{"compound": "MnPdP", "space_group": "P4/nmm", "system": "(100) surface, 3.6 Å film", "method": "PBEsol+SOC", "workfunction [eV]": 4.29}
{"compound": "N3WY (001) surface", "space_group": "C2/c", "system": "thickness t = 5.8 Å", "method": "HSE06", "ionisation energy [eV]": 5.92}
{"compound": "Co4PdNi", "space_group": "P3m1", "system": "(11-20) surface, 6.3 Å film", "method": "r2SCAN", "γ_surf [J/m^2]": 2.14}
{"compound": "Pd9Ta2V", "space_group": "P4/mmm", "method": "r2SCAN", "remark": "not the ground state", "spin polarisation of the electronic states near the Fermi level [%]": 26.83, "maximum atom-resolved spin moment [μ_B]": 2.426}
{"compound": "TiP4", "space_group": "Cmmm", "method": "r2SCAN", "DOS within ~0.4 eV of EF [states/eV per atom]": 0.423, "modulus of rigidity (Hill average) [GPa]": 67.72, "Hill Young's modulus EH [GPa]": 167.2, "polycrystalline Poisson's ratio ν (Hill average)": 0.234, "aggregate compressional wave velocity VP [km/s]": 7.460, "shear sound speed (polycrystalline) [km/s]": 4.394}
{"compound": "As2Cs3K2Na", "space_group": "C2/m", "method": "PBEsol", "DOS within ~0.4 eV of EF [states/eV per atom]": 0.672}
{"compound": "AgLa3Se7Sn", "space_group": "P6_3", "method": "r2SCAN", "calculated largest energy gap near the Fermi level [eV]": 1.584, "calculated energy gap between occupied and unoccupied states [eV]": 1.584}
{"compound": "CrNi7", "space_group": "Fm-3m", "system": "Pd substituting for Ni (next to 12 Ni), 1 in 28", "method": "r2SCAN", "lattice constant a [angstrom]": 7.050, "mean dopant–neighbour distance over the 12 closest atoms [angstrom]": 2.539, "change in average atomic volume [%]": 1.495}
{"compound": "FN5Y6 (010) surface", "space_group": "C2/m", "system": "thickness t = 15.5 Å", "method": "HSE12s", "remark": "doubtful: it includes the strain energy of another functional's geometry", "γ_surf [J/m^2]": 2.58}
{"compound": "TiPdSi", "space_group": "Pnma", "system": "Al substituting for Si, 1 in 8", "method": "HSE06", "remark": "doubtful: it includes the strain energy of another functional's geometry", "ΔE_sub [eV]": 1.04}
{"compound": "Ti2V4W3 (10-11) surface", "space_group": "P-3m1", "system": "thickness t = 10.2 Å", "method": "r2SCAN", "remark": "doubtful", "mean nearest-neighbor separation [angstrom]": 2.569, "film thickness t from the outermost nuclear positions [angstrom]": 9.646, "shortest interatomic contact [angstrom]": 2.509}
{"compound": "IrNi5Rh2", "space_group": "I4/mmm", "method": "PBEsol+DMFT", "largest screened d-shell local moment in the paramagnetic phase [μ_B]": 0.373, "instantaneous d-shell moment (maximum over sites) [μ_B]": 1.248}
{"compound": "FeNiB", "space_group": "Pmma", "system": "neutral Fe vacancy (11-fold site), 36-atom cell", "method": "r2SCAN", "average outward relaxation of the first-neighbor shell around the defect [angstrom]": -0.059, "maximum host-atom displacement [angstrom]": 0.265}
{"compound": "TaW (110) surface", "space_group": "Fd-3m", "system": "thickness t = 9.1 Å", "method": "HSE06", "calculated E_gap [eV]": 0.00}
{"compound": "AgBa4Ca", "space_group": "P4/mmm", "method": "PET-OMAD-S (machine-learned potential)", "elastic stiffness constant C44 [GPa]": 9.27, "polycrystalline Poisson's ratio ν (Hill average)": 0.240, "aggregate compressional wave velocity VP [km/s]": 2.292, "shear sound speed (polycrystalline) [km/s]": 1.340, "ΘD (elastic) [K]": 123.1}
{"compound": "CoNi3Pt4", "space_group": "C2/m", "system": "neutral nickel monovacancy (next to 2 Co, 4 Ni and 6 Pt), calculated in a cell of 24 atoms", "method": "r2SCAN", "average outward relaxation of the first-neighbor shell around the defect [angstrom]": -0.009, "maximum host-atom displacement [angstrom]": 0.068}
{"compound": "AsCuGeSe", "space_group": "R3m", "system": "neutral copper antisite on the arsenic site, calculated in a cell of 28 atoms", "method": "HSE06", "DOS within ~0.4 eV of EF [states/eV per atom]": 0.185}
{"compound": "ThCd2", "space_group": "P6/mmm", "system": "(10-11) surface, 15.9 Å film", "method": "r²SCAN+SOC", "γ_surf [J/m^2]": 0.96}
{"compound": "CGe2Si", "space_group": "Pm", "system": "neutral silicon monovacancy (next to 2 Ge and 2 Si), calculated in a cell of 24 atoms", "method": "GFN1-xTB (tight binding)", "DOS within ~0.4 eV of EF [states/eV per atom]": 0.152}
{"compound": "Hf4SeS", "space_group": "P-6m2", "system": "P substituting for S, 1 in 4", "method": "r²SCAN+SOC", "remark": "doubtful: it includes the strain energy of another functional's geometry", "ΔE_sub [eV]": 0.54}
{"compound": "Ca2BiAsO6", "space_group": "Cmc21", "system": "Sb substituting for Bi, 1 in 4", "method": "HSE06", "lattice constant a [angstrom]": 8.905, "b lattice parameter [angstrom]": 12.17, "c [angstrom]": 5.508, "mean dopant–neighbour distance over the 4 closest atoms [angstrom]": 2.086, "change in average atomic volume [%]": 0.091}
{"compound": "AlSe2Tl", "space_group": "I4/mcm", "method": "PBEsol+D3", "V/N [A^3/atom]": 25.1}
{"compound": "CuSTeY (010) surface", "space_group": "P2_1/c", "system": "thickness t = 11.0 Å", "method": "PBEsol", "CBM depth below vacuum [eV]": 4.78}
{"compound": "BrNb24Te7", "space_group": "Pmmm", "system": "middle dopant–dopant configuration", "method": "HSE06", "DOS within ~0.4 eV of EF [states/eV per atom]": 0.456}